Calculated properties

CsBF₄ (caesium tetrafluoroborate) in P4/nbm, no. 125 / DFT-HSE06 / calculated band gap: 9.48 eV